First-principles data

According to HSE12s, FeAg3F7 (Cmmm) (remark: not the ground state) has a maximum site-projected spin moment of 4.354 μ_B.
According to HSE06 hybrid DFT, a neutral zirconium-site vacancy (site 2 of 3) in Zr3Nb4N7 (Cm) (supercell size: 42 atoms, reference: pure elements) (remark: doubtful: it includes the strain energy of another functional's geometry) has an E_form of 2.55 eV.
According to r2SCAN meta-GGA, a neutral iridium-site vacancy (4-fold site) in Ca2RhIr3Sn4 (P-4m2) (cell size N_atoms = 30) has a D(E) averaged from about 0.4 eV below to about 0.4 eV above EF of 0.482 states/eV per atom.
According to DFT (PBEsol), the (010) face of LaIrAl (Pnma) (6.4 Å thick film) has a WF of 3.29 eV.
At the r2SCAN+rVV10 level, Ag substituting for W in scheelite-type BaWO4 (I41/a) (1 in 4) shows a net spin magnetic moment per cell of 3 μ_B and a maximum site-projected spin moment of 0.751 μ_B.
At the EAM (force field) level, Fe2Co3Pd2 (C2/m) shows a K0 of 168 GPa.
At the HSE06 hybrid DFT level, BaLaZnNbO6 (P1) shows a calculated widest DOS gap near the Fermi level EF of 4.938 eV and a calculated E_gap (HOMO-LUMO) of 4.938 eV.
According to HSE06 hybrid DFT, a substitutional barium impurity at the calcium site in Sr5Ca (Pmmn) (site fraction 1/4) has a calculated E_gap (HOMO-LUMO) of 0.000 eV.